cubic cadmium telluride (Fm$\bar{3}$m, no. 225), same cell size and shape as YbTe; HSE; computed band gap 0.00 eV; vs lab value: unstrained CdTe (zincblende, F-43m): band gap = 1.43 eV (298 K)
MnMoS3 (P21/m), on the lattice of TiMoS3; GGA-PBEsol; computed band gap 0.00 eV
hexagonal ordered Sr$_{0.5}$Ca$_{0.5}$O (P$\bar{6}$m2, no. 187), [1$\bar{1}$00] axis strained by +2%, remaining dimensions unchanged; GGA-PBE; computed band gap 3.07 eV
rock-salt strontium sulfide (Fm$\bar{3}$m, no. 225); TASK; computed band gap 4.05 eV; vs lab value: band gap = 4.3 eV (rock salt, indirect)
rhombohedral ZnTiCO (R3m, no. 160), (10$\bar{1}$0) in-plane biaxial strain of +1.5%, no out-of-plane cell relaxation; HSE; computed band gap 0.92 eV
kyanite (Al$_2$SiO$_5$); LDA; computed band gap 5.72 eV; vs lab value: band gap = 9.4 eV (kyanite, 300 K, normal-incidence specular reflectance)
Bi$_3$AsSe$_6$, two-dimensional crystal, ε$_{xx}$ = +4.8%, other strain components zero, x ∥ shortest lattice vector; PBE0@PBE; computed band gap 1.57 eV
orthorhombic titanium platinum silicide TiPtSi$_2$ (Pmn2$_1$, no. 31); WC; computed band gap 0.00 eV